| crystal | space group | system | functional | remark | result | experiment |
|---|---|---|---|---|---|---|
| Nb3Se2 | I4/mmm | sheet, 1 layer | TM | doubtful: it includes the strain energy of another functional's geometry | ΔE$_{f}$ -0.7 eV atom⁻¹ | - |
| CuZrF$_{6}$ (copper(II) hexafluorozirconate) | C2/m, No. 12 | (001) slab, 12.4 Å film | HSE | doubtful | electron affinity (EA) 5.8 eV | - |
| V$_{3}$Mo$_{2}$Pd | P4/mmm, No. 123 | - | GGA-PBEsol | - | minimum optical phonon frequency ω$_{min}$ at the Γ point (imaginary modes negative) 81.21 cm⁻¹ | - |
| ordered Hf$_{2}$TiSi$_{0.5}$Ge$_{1.5}$ | Amm2, No. 38 | - | optB88-vdW | - | volume 18 Å3/atom | - |
| TiNb$_{2}$WC$_{2}$ | Pm, No. 6 | - | HSE | - | mean density of states in a window of roughly ±0.4 eV centred on E$_{F}$ 0.308 states/eV per atom | - |
| VW$_{2}$Si$_{6}$ | C222, No. 21 | - | r²SCAN | - | mean density of states in a window of roughly ±0.2 eV centred on E$_{F}$ 0.262 states/eV per atom | - |
| Ga5AlP6 | P-4m2 | Mg substituting for Ga (site 3 of 3), 1 in 20 | HSE | - | calculated largest spacing between adjacent energy levels near the Fermi level 2.099 eV; calculated energy gap between occupied and unoccupied states 0.000 eV | - |
| La$_{2}$Pt$_{2}$Ge$_{3}$ | P2$_{1}$/m, No. 11 | - | HSE | - | mean density of states in a window of roughly ±0.4 eV centred on E$_{F}$ 0.283 states/eV per atom | - |
| Ag2SeO4 | Fddd | - | MACE-MPA-0 (machine-learned potential) | doubtful: it relaxed to a cell whose proportions differ from the given one's by over 8% | ΔE$_{f}$ -0.6 eV atom⁻¹ | formation enthalpy -420.5 kJ/mol (298 K) |
| BaGa$_{3}$Al | I4mm, No. 107 | (100) slab, 9.1 Å film | r²SCAN | - | specific surface energy 0.8 J m⁻² | - |
| Ba$_{4}$Sr$_{2}$O$_{5}$N | C2/c, No. 15 | far pair | GGA-PBEsol | - | d$_{min}$(N–N) 6.603 Å | - |
| KCdCl$_{3}$ (potassium cadmium trichloride) | Imma, No. 74 | S incorporated on the Cl sublattice (4-fold site), 1 in 18 | LDA | - | total spin moment m$_{s}$ of the cell 1.001 μB; largest atomic spin magnetic moment 0.458 μB | - |